Computed values

SG4 predicts that Ru substituting for Nb ($\mathrm{Ru_{Nb}}$) in A15 Nb$_{3}$Si (1 of 24 replaced) has a DOS within ~0.4 eV of E$_{F}$ of 0.963 states/eV per atom.
r2SCAN+rVV10 predicts that Sb substituting for Cd (site 2 of 2) in CaCd3O4 (P4/mmm) (16.7% Sb) has a DOS within ~0.4 eV of E$_{F}$ of 0.113 states/eV per atom.
HSE06 gives a Ti$_{2}$Te$_{3}$(100) slab (C2/m) (18.0 Å slab) an ionization potential of 4.63 eV.
OFR2 predicts that LaIrAuGa$_{2}$ (P4/nmm) (remark: doubtful: it includes the strain energy of another functional's geometry) has an E$_{f}$ of -0.74 eV atom⁻¹.
AM05 predicts that Bi substituting for Se ($\mathrm{Bi_{Se}}$) (site 1 of 2) in Cu$_{3}$PSSe$_{3}$ (Cm) (1 of 12 replaced) (remark: doubtful: it includes the strain energy of another functional's geometry) has a substitutional energy of 1.39 eV.
MACE-MPA-0 (machine-learned potential) gives a La$_{5}$Ir$_{2}$(001) slab (C2/c) (7.3 Å slab) an E$_{surf}$ of 0.74 J m⁻².
SOGGA11-X gives a neutral Yb-on-K antisite in CsK2YbP2O8 (P-3m1) (28-atom cell) (remark: 4f levels left out; 4f moments left out) a calculated maximum gap around the Fermi energy of 6.032 eV, a calculated energy separation between the highest filled and lowest empty states of 1.319 eV, a net spin magnetic moment per cell of 1 μ_B and a max. atomic spin moment m$_{s}$ of 0.250 μ_B.
r2SCAN gives TiV$_{5}$Sb$_{2}$ (P-4m2) a unit-cell edge length a of 4.958 Å and a lattice constant c of 4.949 Å.
HISS gives a BiAsS$_{3}$(010) slab (Pnma) (5.7 Å slab) an ionization potential of 6.33 eV.
r2SCAN+rVV10 predicts that a LaYO$_{2}$Te(100) slab (I4mm) (8.0 Å slab) has an ionization potential of 2.88 eV.
r2SCAN predicts that Nb$_{5}$Mo$_{4}$ (P-3m1) has a unit-cell edge length a of 4.556 Å, a lattice constant c of 8.414 Å, a density of 9.314 g/cc, an average distance from each atom to its closest neighbor of 2.748 Å and a shortest interatomic distance of 2.734 Å.
HSEsol gives the (10-10) surface of Ba2SrS3 (P-3m1) (15.2 Å film) an ionization potential of 4.24 eV.
MS1 predicts that AgFeRh$_{4}$AlGa (I-4m2) has a DOS within ~0.4 eV of E$_{F}$ of 0.491 states/eV per atom, a spin polarization around the Fermi energy of -8.04 % and a max. atomic spin moment m$_{s}$ of 3.331 μ_B.
r2SCAN gives Mn$_{5}$CuGe$_{2}$ (Amm2) a density of 7.575 g/cc, an average distance from each atom to its closest neighbor of 2.597 Å, a unit-cell edge length a of 4.312 Å, a b lattice parameter of 5.360 Å, a lattice constant c of 9.173 Å and an average distance from Mn to its 12 nearest neighbors of 2.658 Å.
LDA predicts that a NpAs(001) slab (Fm-3m) (11.4 Å slab) (remark: doubtful: it includes the strain energy of another functional's geometry) has an E$_{surf}$ of 1.19 J m⁻².
HSEsol predicts that a MnFe$_{3}$Co$_{2}$(010) slab (Cmmm) (11.9 Å slab) (remark: doubtful: it includes the strain energy of another functional's geometry) has an E$_{surf}$ of 2.73 J m⁻².
r2SCAN gives a neutral O monovacancy ($\mathrm{V_{O}}$) (6-fold site) in Ca$_{6}$TiO$_{8}$ (Fm-3m) (supercell size: 30 atoms) an average outward displacement of the defect's nearest neighbors of 0.029 Å and a max. displacement of host atoms of 0.035 Å.
PBEsol predicts that a thin (010)-oriented layer of CaIr$_{2}$B$_{2}$ (~9 Å thick) has a work function Φ of 4.53 eV.
PBEsol gives a Ru$_{2}$PtAg(11-20) slab (R3m) (4.1 Å slab) an E$_{surf}$ of 2.47 J m⁻².
HSE06 predicts that the (11-20) surface of Pb3SnO6 (R-3) (11.9 Å film) has an ionization potential of 5.73 eV.
rev-vdW-DF2 predicts that Al substituting for Mg ($\mathrm{Al_{Mg}}$) (12-fold site) in Mg$_{6}$ZnIn$_{2}$ (P-62m) (1 of 18 replaced) (remark: doubtful: it includes the strain energy of another functional's geometry) has a substitutional energy of 0.18 eV.
r2SCAN gives Fe2NiPt4In (Fmmm) an average distance from Ni to its 12 nearest neighbors of 2.748 Å.
LDA gives Cu substituting for Mg in Mg2In9Sn (P4/mmm) (1 in 4) a DOS within ~0.4 eV of E$_{F}$ of 0.429 states/eV per atom.
r2SCAN predicts that a neutral C antisite on the Si site ($\mathrm{C_{Si}}$) (site 1 of 7) in Ge$_{3}$Si$_{7}$C$_{2}$ (P3m1) (supercell size: 48 atoms) has a DOS within ~0.4 eV of E$_{F}$ of 0.084 states/eV per atom.